Within r2SCAN, AgLaMgSe3 [C2/m] is found to have a volume of 24.0 Å³ per atom.